## vanadium dioxyfluoride [Cc, no. 9]
r2SCAN, of the electrons alone, at long wavelengths results
refractive index: 2.185
birefringence: 0.481